First-principles data

B2 RhAl [Pm-3m], +2% [110] uniaxial strain, lateral dimensions fixed by DFT-r2SCAN -> mean nearest-neighbour distance 2.579 Å, smallest first-neighbour distance of rhodium 2.579 Å, maximum distance from Rh to its first-shell neighbors 2.613 Å
4H-Ge, +3.6% biaxial (11-20) strain at constant perpendicular cell length by DFT-r2SCAN -> mean nearest-neighbour distance 2.498 Å, smallest first-neighbour distance of germanium 2.498 Å, maximum distance from Ge to its first-shell neighbors 2.553 Å
trigonal ZrPt<sub>2</sub>SSe<sub>5</sub> [P3m1], +2.25% [0001] uniaxial strain, lateral dimensions fixed by r²SCAN+D3(BJ) -> mean nearest-neighbour distance 2.547 Å, smallest first-neighbour distance of sulfur 2.437 Å, maximum distance from S to its first-shell neighbors 2.437 Å
trigonal TaMoSe<sub>2</sub>Te<sub>2</sub> [P3m1], +1.6% biaxial (0001) strain at constant perpendicular cell length by r²SCAN+rVV10 -> mean nearest-neighbour distance 2.644 Å, smallest first-neighbour distance of molybdenum 2.577 Å, maximum distance from Mo to its first-shell neighbors 2.734 Å
tetragonal LaZr<sub>2</sub>Ir<sub>2</sub> [I4/mmm], cell parameters taken from LaTa<sub>2</sub>Ir<sub>2</sub> by DFT-r2SCAN -> mean nearest-neighbour distance 2.750 Å, ⟨d<sub>NN</sub>⟩ (Zr site, 4-fold coordination) 2.634 Å
rhombohedral BiAlO<sub>3</sub> [R3c], shear strain of +4.5% between the [1-100] and [11-20] directions by DFT-r2SCAN -> mean nearest-neighbour distance 1.950 Å, smallest first-neighbour distance of oxygen 1.858 Å, maximum distance from O to its first-shell neighbors 2.022 Å
AgMnO2 [C2/m], +2% biaxial strain in the (100) plane, other dimensions held by DFT-r2SCAN (remark: not the ground state) -> mean nearest-neighbour distance 1.996 Å, smallest first-neighbour distance of oxygen 1.952 Å, maximum distance from O to its first-shell neighbors 2.293 Å
orthorhombic W<sub>2</sub>PtIr [Amm2], cell parameters taken from W<sub>2</sub>PtAg by DFT-r2SCAN -> mean nearest-neighbour distance 2.774 Å, ⟨d<sub>NN</sub>⟩ (Ir site, 12-fold coordination) 2.821 Å